First-principles data

Within a study of an altermagnet's splitting in HSE06 (with r2SCAN's k-mesh correction), lithium iron ruthenium oxide (Li2Fe3RuO8) (Cc) (remark: from a coarse k-mesh) is found to have an average altermagnetic spin splitting (HSE06) of 0.064 eV.

Fe2GeO4F (C2/c) was studied in a study of an altermagnet's splitting in HSE06 (with r2SCAN+U's k-mesh correction) (remark: from a coarse k-mesh), where its average altermagnetic spin splitting (HSE06) equals 0.213 eV.

BaCoOS (Cmcm) was studied in a test of r2SCAN's magnetic order (no splitting calculated), where its average altermagnetic spin splitting (HSE06) equals 0.000 eV.

Within a study of an altermagnet's splitting in HSE06 (with r2SCAN's k-mesh correction), strontium copper fluoride (SrCuF5) (C2/c) (remark: from a coarse k-mesh) is found to have an average altermagnetic spin splitting (HSE06) of 0.021 eV.

lanthanum gold ruthenium oxide (La2AuRuO6) (Pnnm) was studied in a test of r2SCAN's magnetic order (no splitting calculated), where its average altermagnetic spin splitting (HSE06) equals 0.000 eV.

Within a test of r2SCAN+U's magnetic order (no splitting calculated), Mn3OF5 (C2/m) is found to have an average altermagnetic spin splitting (HSE06) of 0.000 eV.

R-manganese(IV) oxide was studied in a study of an altermagnet's splitting in HSE06 (with r2SCAN's k-mesh correction), where its average altermagnetic spin splitting (HSE06) equals 0.036 eV.

Within a test of r2SCAN+U's magnetic order (no splitting calculated), Mn3HF5 (I4_1md) is found to have an average altermagnetic spin splitting (HSE06) of 0.000 eV.

Fe2(AsO4)Cl (I4_1/a) was studied in a study of an altermagnet's splitting in HSE06 (with r2SCAN+U's k-mesh correction) (remark: from a coarse k-mesh), where its average altermagnetic spin splitting (HSE06) equals 0.213 eV.

Within a study of an altermagnet's splitting in HSE06 (with r2SCAN+rVV10's k-mesh correction), TiCl2F (P42/mmc) is found to have an average altermagnetic spin splitting (HSE06) of 0.104 eV.

Within a test of r2SCAN+U+rVV10's magnetic order (no splitting calculated), Mn2FeCl6 (C2/m) is found to have an average altermagnetic spin splitting (HSE06) of 0.000 eV.

Within a test of r2SCAN's magnetic order (no splitting calculated), silver manganese fluoride (AgMnF4) (P2_1/c) is found to have an average altermagnetic spin splitting (HSE06) of 0.000 eV.

Mn3Fe2O2F8 (Pbcn) was studied in HSE, where its average altermagnetic spin splitting (HSE06) equals 0.000 eV.

Within a test of r2SCAN+U's magnetic order (no splitting calculated), ZnFe3O2(PO4)2 (P2_1/c) is found to have an average altermagnetic spin splitting (HSE06) of 0.000 eV.

CsMn2SbS (I4mm) was studied in a study of an altermagnet's splitting in HSE06 (with r2SCAN+rVV10's k-mesh correction), where its average altermagnetic spin splitting (HSE06) equals 0.247 eV.

zinc iron selenide (ZnFe2Se4) (I-42m) was studied in a study of an altermagnet's splitting in HSE06 (with r2SCAN's k-mesh correction) (remark: from a coarse k-mesh), where its average altermagnetic spin splitting (HSE06) equals 0.040 eV.

Within a test of r2SCAN+U+rVV10's magnetic order (no splitting calculated), tungsten(IV) chloride (P2_1/c) is found to have an average altermagnetic spin splitting (HSE06) of 0.000 eV.

CoTeO4 (P21/c) was studied in a test of r2SCAN+U's magnetic order (no splitting calculated), where its average altermagnetic spin splitting (HSE06) equals 0.000 eV.

lithium cobalt bromide (Li2CoBr4) (Cmmm) was studied in a test of r2SCAN+U's magnetic order (no splitting calculated), where its average altermagnetic spin splitting (HSE06) equals 0.000 eV.

Within a study of an altermagnet's splitting in HSE06 (with r2SCAN's k-mesh correction), cupric fluoride (Pna2_1) (remark: from a coarse k-mesh) is found to have an average altermagnetic spin splitting (HSE06) of 0.026 eV.

Within a test of r2SCAN+U's magnetic order (no splitting calculated), Pb2NiWO6 (Fm-3m) is found to have an average altermagnetic spin splitting (HSE06) of 0.000 eV.

barium ruthenium trioxide (P6_3/mmc) was studied in a test of r2SCAN's magnetic order (no splitting calculated), where its average altermagnetic spin splitting (HSE06) equals 0.000 eV.

Within a test of r2SCAN's magnetic order (no splitting calculated), rubidium technetium fluoride (Rb2TcF6) (P-3m1) is found to have an average altermagnetic spin splitting (HSE06) of 0.000 eV.

magnesium nickel oxide (MgNi2O4) (Imma) was studied in a study of an altermagnet's splitting in HSE06 (with r2SCAN's k-mesh correction) (remark: from a coarse k-mesh), where its average altermagnetic spin splitting (HSE06) equals 0.061 eV.

RuOF2 (C2/c) was studied in a study of an altermagnet's splitting in HSE06 (with r2SCAN's k-mesh correction) (remark: from a coarse k-mesh), where its average altermagnetic spin splitting (HSE06) equals 0.039 eV.

Within a study of an altermagnet's splitting in HSE06 (with r2SCAN+rVV10's k-mesh correction), RbMn2ScS4 (Cmme) is found to have an average altermagnetic spin splitting (HSE06) of 0.218 eV.

Within a study of an altermagnet's splitting in HSE06 (with r2SCAN's k-mesh correction), AgF2 (Pna21) is found to have an average altermagnetic spin splitting (HSE06) of 0.017 eV.

Within a test of r2SCAN's magnetic order (no splitting calculated), potassium copper iron fluoride (KCuFeF6) (Cc) is found to have an average altermagnetic spin splitting (HSE06) of 0.000 eV.

CsLiMn2Sb2 (I4mm) was studied in a study of an altermagnet's splitting in HSE06 (with r2SCAN's k-mesh correction) (remark: from a coarse k-mesh), where its average altermagnetic spin splitting (HSE06) equals 0.083 eV.

KCuMnS2 (I-4m2) was studied in a test of r2SCAN's magnetic order (no splitting calculated), where its average altermagnetic spin splitting (HSE06) equals 0.000 eV.

Within a test of r2SCAN+rVV10's magnetic order (no splitting calculated), TlReOCl4 (C2/m) is found to have an average altermagnetic spin splitting (HSE06) of 0.000 eV.

silver bismuth fluoride (AgBiF7) (Imma) was studied in a study of an altermagnet's splitting in HSE06 (with r2SCAN+rVV10's k-mesh correction), where its average altermagnetic spin splitting (HSE06) equals 0.019 eV.